Relaxed structures from a DFT study of these cases:
- the reaction Zr* + N2H4(g) → Zr(N2H4)* at a top Zr atom (originally bonded to 6 F; already out on the surface, 6.4 Å from its lattice site) on fluorinated monoclinic ZrO2(-111), with 18.0 F per nm²
- the reaction Zr(N2H4)* + 4 F* → Zr vacancy + ZrF4(N2H4)(g) at a top Zr atom (originally bonded to 6 F; already out on the surface, 6.4 Å from its lattice site) on fluorinated monoclinic ZrO2(-111), with 18.0 F per nm²
- the reaction Zr* + 4 F* → Zr vacancy + ZrF4(g) at a top Zr atom (originally bonded to 6 F; already out on the surface, 6.4 Å from its lattice site) on fluorinated monoclinic ZrO2(-111), with 18.0 F per nm²
- the reaction Zr* + 4 F* + N2H4(g) → Zr vacancy + ZrF4(N2H4)(g) at a top Zr atom (originally bonded to 6 F; already out on the surface, 6.4 Å from its lattice site) on fluorinated monoclinic ZrO2(-111), with 18.0 F per nm²
- a top Zr atom (originally bonded to 6 F; already out on the surface, 6.4 Å from its lattice site) carrying 1 N2H4 on fluorinated monoclinic ZrO2(-111), with 18.0 F per nm²

They can include metastable forms and reference structures, such as a clean host or a free molecule. Learned potentials proposed many of the starting structures, and made any amorphous part.

A slab (F48H4N2O48Zr36), relaxed in r2SCAN+rVV10 with the first 48 atoms held:
138
Lattice="11.9703 0 0 -4.9808 11.1149 0 0 0 30" pbc="T T F"
F 9.416 1.998 6.005
F 3.769 5.708 6.004
F -1.879 9.416 6
F 6.556 1.361 6.582
F 0.907 5.067 6.582
F 7.224 8.771 6.582
F 2.499 2.951 6.812
F 8.819 6.657 6.812
F 3.168 10.36 6.813
F -0.054 2.424 6.918
F 6.268 6.127 6.92
F 0.618 9.832 6.919
F 1.662 0.015 7.116
F 7.983 3.722 7.116
F 2.332 7.427 7.116
F 10.669 0.321 7.457
F 5.018 4.027 7.457
F -0.633 7.733 7.457
Zr 9.733 2.516 7.792
Zr 4.082 6.221 7.793
Zr -1.568 9.925 7.79
O 4.276 0.652 7.855
O -1.375 4.358 7.854
O 4.945 8.062 7.856
Zr 6.382 0.217 8.083
Zr 0.73 3.923 8.081
Zr 7.05 7.628 8.082
Zr 3.832 2.529 8.253
Zr -1.818 6.235 8.253
Zr 4.502 9.94 8.254
F 8.421 0.907 8.529
F 2.77 4.612 8.528
F -2.88 8.319 8.529
Zr 0.496 0.382 8.725
Zr 6.815 4.087 8.724
Zr 1.165 7.793 8.724
F 1.828 2.098 8.913
F 8.149 5.802 8.914
F 2.499 9.507 8.915
O 5.924 2.207 8.965
O 0.273 5.912 8.964
O 6.593 9.617 8.966
O -0.662 2.122 9.224
O 5.658 5.827 9.225
O 0.008 9.533 9.225
O 8.57 3.279 9.473
O 2.92 6.984 9.473
O -2.73 10.69 9.473
O 3.85 2.954 10.192
O -1.817 6.637 10.221
O 4.522 10.367 10.204
O 6.681 0.233 10.542
O 0.991 3.937 10.526
O 7.327 7.649 10.57
O 0.224 0.3 10.83
O 6.545 3.996 10.824
O 0.883 7.688 10.837
Zr 5.586 1.993 11.1
Zr -0.121 5.738 11.159
Zr 6.198 9.449 11.184
O 4.261 0.448 11.265
Zr -0.285 2.344 11.303
O 4.898 7.853 11.272
Zr 0.387 9.768 11.349
O -1.4 4.159 11.389
Zr 6.029 6.074 11.369
O 9.739 1.754 11.464
Zr 8.604 3.548 11.489
Zr 2.96 7.243 11.516
Zr -2.686 10.966 11.544
O 4.066 5.407 11.623
O -1.583 9.14 11.562
Zr 8.479 0.157 11.802
Zr 2.757 3.824 11.753
Zr -2.881 7.592 11.793
O 2.453 9.275 12.025
O 1.763 1.885 12.09
O 8.082 5.595 12.088
O 7.369 1.999 12.353
O 1.642 5.668 12.392
O -3.972 9.417 12.382
O 4.462 2.816 12.629
O -1.127 6.657 12.746
O 5.14 10.301 12.719
F -0.09 2.785 13.381
O 6.048 6.515 13.429
O 0.427 10.055 13.41
O 2.747 0.067 13.664
F 8.892 3.804 13.676
O 3.246 7.387 13.654
O 2.49 3.724 13.905
O -3.238 7.464 13.909
O 2.993 11.076 13.865
F 9.753 1.659 14.055
O 6.48 3.876 14.109
Zr 2.164 9.241 14.132
Zr 7.66 5.521 14.193
O 0.158 0.208 14.25
Zr 1.499 1.68 14.284
Zr 4.616 3.311 14.513
F 0.794 7.498 14.45
Zr 7.661 2.054 14.642
Zr 2.173 5.706 14.553
F 6.257 8.863 14.628
F 0.012 5.131 14.67
Zr -1.299 7.067 14.718
Zr -3.611 9.53 14.68
Zr 5.164 10.94 14.812
O 5.723 1.493 14.879
O -1.502 9.002 15.043
O 4.157 5.251 15.08
Zr 4.899 7.189 15.236
Zr -0.63 10.925 15.188
F 3.968 9.244 15.332
F 3.347 1.899 15.459
F 9.377 5.591 15.455
F 1.171 9.846 15.801
F 6.684 6.146 15.861
F -2.917 11.046 15.947
F 0.837 2.624 15.97
F 2.801 7.17 15.974
F 8.638 0.824 16.053
F 10.372 3.097 16.081
F 7.77 3.301 16.173
F -3.819 8.535 16.307
F 1.69 4.98 16.436
F 5.998 10.733 16.523
F -0.601 6.425 16.656
Zr -0.3 4.299 16.797
F 4.417 0.015 17.069
F 5.13 7.651 17.05
H 9.019 4.963 17.576
H 9.039 2.852 18.12
N 9.817 4.676 18.14
F 0.345 3.753 18.496
N 9.378 3.479 18.847
H -2.044 5.4 18.846
H 10.222 3.054 19.223

A slab (F48H4N2O48Zr36), relaxed in r2SCAN+rVV10 with the first 48 atoms held:
138
Lattice="11.9703 0 0 -4.9808 11.1149 0 0 0 30" pbc="T T F"
F 9.416 1.998 6.005
F 3.769 5.708 6.004
F -1.879 9.416 6
F 6.556 1.361 6.582
F 0.907 5.067 6.582
F 7.224 8.771 6.582
F 2.499 2.951 6.812
F 8.819 6.657 6.812
F 3.168 10.36 6.813
F -0.054 2.424 6.918
F 6.268 6.127 6.92
F 0.618 9.832 6.919
F 1.662 0.015 7.116
F 7.983 3.722 7.116
F 2.332 7.427 7.116
F 10.669 0.321 7.457
F 5.018 4.027 7.457
F -0.633 7.733 7.457
Zr 9.733 2.516 7.792
Zr 4.082 6.221 7.793
Zr -1.568 9.925 7.79
O 4.276 0.652 7.855
O -1.375 4.358 7.854
O 4.945 8.062 7.856
Zr 6.382 0.217 8.083
Zr 0.73 3.923 8.081
Zr 7.05 7.628 8.082
Zr 3.832 2.529 8.253
Zr -1.818 6.235 8.253
Zr 4.502 9.94 8.254
F 8.421 0.907 8.529
F 2.77 4.612 8.528
F -2.88 8.319 8.529
Zr 0.496 0.382 8.725
Zr 6.815 4.087 8.724
Zr 1.165 7.793 8.724
F 1.828 2.098 8.913
F 8.149 5.802 8.914
F 2.499 9.507 8.915
O 5.924 2.207 8.965
O 0.273 5.912 8.964
O 6.593 9.617 8.966
O -0.662 2.122 9.224
O 5.658 5.827 9.225
O 0.008 9.533 9.225
O 8.57 3.279 9.473
O 2.92 6.984 9.473
O -2.73 10.69 9.473
O 3.827 2.943 10.207
O -1.818 6.654 10.201
O 4.528 10.384 10.205
O 6.654 0.233 10.503
O 0.975 3.878 10.504
O 7.35 7.654 10.54
O 0.239 0.301 10.834
O 6.553 3.997 10.83
O 0.877 7.729 10.831
Zr 5.556 2.013 11.085
Zr -0.088 5.716 11.121
Zr 6.222 9.422 11.137
O 4.242 0.472 11.322
Zr -0.291 2.342 11.289
Zr 6.026 6.062 11.334
O 4.942 7.861 11.276
O -1.393 4.137 11.376
Zr 0.385 9.774 11.357
O 4.08 5.427 11.536
Zr 2.944 7.23 11.539
Zr -2.681 10.962 11.544
O 9.719 1.738 11.604
Zr 8.607 3.56 11.559
O -1.583 9.149 11.597
Zr 8.433 0.145 11.765
Zr 2.755 3.907 11.794
Zr -2.874 7.563 11.782
O 2.443 9.331 12.037
O 8.065 5.621 12.088
O 1.757 1.893 12.155
O 1.684 5.673 12.153
O 7.287 1.945 12.336
O -3.984 9.398 12.398
O 4.573 2.993 12.665
O -1.187 6.593 12.674
O 5.194 10.341 12.693
F -0.272 2.504 13.411
O 5.924 6.184 13.447
O 0.469 10.141 13.428
O 3.472 7.578 13.576
O 8.745 3.699 13.686
O -2.291 11.096 13.694
O 2.462 3.734 13.934
O -3.251 7.404 13.929
O 8.131 0.03 13.957
F 0.811 7.587 14.024
Zr 2.188 9.161 14.142
Zr 7.737 5.451 14.209
Zr 1.476 1.712 14.258
F 0.105 5.061 14.311
O 0.218 0.101 14.487
Zr 7.779 2.1 14.538
F 6.208 8.743 14.504
F 5.659 1.376 14.621
Zr 4.577 3.343 14.575
Zr -1.123 6.873 14.641
Zr -3.532 9.429 14.618
Zr 5.23 10.739 14.687
O 6.512 3.777 14.776
F 9.832 1.599 15.003
O -1.485 8.83 15.049
Zr 4.774 6.996 15.064
Zr -0.66 10.726 15.187
F 3.375 1.835 15.38
O 4.013 5.122 15.356
F 3.89 9.237 15.412
Zr 1.8 5.123 15.54
F -2.485 5.571 15.491
F 0.965 2.972 15.772
F 6.709 6.242 15.795
F 2.612 7.046 15.847
F 1.115 9.643 15.81
F -2.664 10.784 16.041
F 0.157 6.399 16.245
F 7.644 1.811 16.418
F 7.828 8.72 16.397
F 5.745 10.419 16.63
F 4.724 0.283 16.921
F 5.145 7.744 16.914
F 2.065 4.637 17.33
Zr 6.467 9.008 18.215
F -4.259 10.46 18.488
F 7.246 7.286 18.633
F 4.756 9.399 19.005
H -3.228 9.601 20.421
H -3.454 8.008 20.511
N 6.85 9.059 20.516
N -3.737 8.888 20.94
H 6.535 9.944 20.905
H 6.309 8.347 21

A slab (F48H4N2O48Zr36), relaxed in r2SCAN+rVV10 with the first 48 atoms held:
138
Lattice="11.9703 0 0 -4.9808 11.1149 0 0 0 30" pbc="T T F"
F 9.416 1.998 6.005
F 3.769 5.708 6.004
F -1.879 9.416 6
F 6.556 1.361 6.582
F 0.907 5.067 6.582
F 7.224 8.771 6.582
F 2.499 2.951 6.812
F 8.819 6.657 6.812
F 3.168 10.36 6.813
F -0.054 2.424 6.918
F 6.268 6.127 6.92
F 0.618 9.832 6.919
F 1.662 0.015 7.116
F 7.983 3.722 7.116
F 2.332 7.427 7.116
F 10.669 0.321 7.457
F 5.018 4.027 7.457
F -0.633 7.733 7.457
Zr 9.733 2.516 7.792
Zr 4.082 6.221 7.793
Zr -1.568 9.925 7.79
O 4.276 0.652 7.855
O -1.375 4.358 7.854
O 4.945 8.062 7.856
Zr 6.382 0.217 8.083
Zr 0.73 3.923 8.081
Zr 7.05 7.628 8.082
Zr 3.832 2.529 8.253
Zr -1.818 6.235 8.253
Zr 4.502 9.94 8.254
F 8.421 0.907 8.529
F 2.77 4.612 8.528
F -2.88 8.319 8.529
Zr 0.496 0.382 8.725
Zr 6.815 4.087 8.724
Zr 1.165 7.793 8.724
F 1.828 2.098 8.913
F 8.149 5.802 8.914
F 2.499 9.507 8.915
O 5.924 2.207 8.965
O 0.273 5.912 8.964
O 6.593 9.617 8.966
O -0.662 2.122 9.224
O 5.658 5.827 9.225
O 0.008 9.533 9.225
O 8.57 3.279 9.473
O 2.92 6.984 9.473
O -2.73 10.69 9.473
O 3.83 2.951 10.208
O -1.811 6.648 10.204
O 4.529 10.39 10.198
O 6.652 0.236 10.5
O 0.985 3.907 10.509
O 7.339 7.649 10.529
O 0.226 0.295 10.833
O 6.55 4.001 10.832
O 0.887 7.715 10.836
Zr 5.548 2.019 11.092
Zr -0.087 5.723 11.134
Zr 6.221 9.422 11.134
O 4.251 0.472 11.326
Zr -0.273 2.342 11.298
Zr 6.027 6.063 11.329
O 4.928 7.862 11.275
O -1.385 4.144 11.384
Zr 0.382 9.772 11.351
O 4.07 5.424 11.55
Zr 2.951 7.224 11.538
Zr -2.687 10.979 11.547
O 9.726 1.74 11.617
Zr 8.613 3.565 11.556
O -1.579 9.151 11.578
Zr 8.434 0.156 11.748
Zr 2.74 3.88 11.803
Zr -2.869 7.568 11.77
O 2.454 9.329 12.031
O 1.767 1.9 12.103
O 8.08 5.619 12.072
O 7.281 1.954 12.326
O 1.675 5.666 12.257
O -3.972 9.385 12.369
O 4.541 2.992 12.69
O -1.163 6.638 12.681
O 5.163 10.319 12.683
F -0.25 2.509 13.399
O 5.977 6.274 13.421
O 0.464 10.08 13.428
O 3.414 7.531 13.605
O 8.723 3.705 13.683
O -2.26 11.086 13.676
O 8.115 0.051 13.939
O -3.252 7.404 13.922
O 2.388 3.718 13.966
F 0.888 7.492 14.092
Zr 2.214 9.204 14.132
Zr 7.726 5.452 14.195
O 0.222 0.044 14.334
Zr 1.479 1.69 14.333
F 0.005 5.043 14.332
Zr 7.74 2.112 14.527
F 6.249 8.757 14.478
F 5.636 1.366 14.598
Zr 4.524 3.384 14.597
Zr -3.53 9.434 14.587
Zr -1.182 6.883 14.663
Zr 5.264 10.811 14.657
O 6.474 3.793 14.757
F 9.803 1.641 14.986
Zr 1.861 5.544 15.089
Zr 4.861 7.105 15.059
O -1.486 8.843 15.056
O 4.044 5.252 15.167
Zr -0.665 10.733 15.18
F 3.387 1.855 15.414
F 3.971 9.277 15.351
F 9.44 5.58 15.509
F 6.71 6.243 15.799
F 1.151 9.682 15.798
F 0.681 2.297 15.934
F 2.742 7.218 15.959
F -2.711 10.835 15.989
F 0.159 6.549 16.19
F 7.602 1.813 16.405
F 7.86 8.726 16.385
F 5.825 10.474 16.579
F 1.885 4.543 16.666
F 4.684 0.236 16.938
F 5.223 7.819 16.918
Zr 6.544 9.095 18.207
F -4.165 10.522 18.462
F 7.26 7.358 18.673
F 4.814 9.518 18.959
N 6.882 9.181 20.511
H 7.861 9.044 20.75
H 6.367 7.314 20.88
H 6.642 10.099 20.874
H 5.157 8.372 21.016
N 6.124 8.213 21.293
